Calculated properties

Within binary-encounter-Bethe (BEB) theory on Hartree-Fock orbitals with an ωB97M-V threshold, gaseous TeH(hmds) (name: (bis(trimethylsilyl)amido)hydridotellurium) (remark: this method missed its lab check) is found to have a total electron-impact ionization cross section at the peak of 30.5 Å².
Within binary-encounter-Bethe (BEB) theory on G0W0 levels//ωB97X-D3(BJ), gaseous Ga(OEt)2 (name: diethoxogallium) (remark: this method missed its lab check) is found to have a total electron-impact ionization cross section at the peak of 18.5 Å².
Within binary-encounter-Bethe (BEB) theory on Hartree-Fock orbitals with an ωB97M-V threshold, gaseous GaMe(OEt) (name: ethoxo(methyl)gallium) (remark: this method missed its lab check) is found to have a total electron-impact ionization cross section at the peak of 12.9 Å².
gaseous BCl3 (name: boron trichloride) was studied in binary-encounter-Bethe (BEB) theory on Hartree-Fock orbitals with an ωB97M-V threshold (remark: this method missed its lab check), where its total electron-impact ionization cross section at the peak equals 10.4 Å².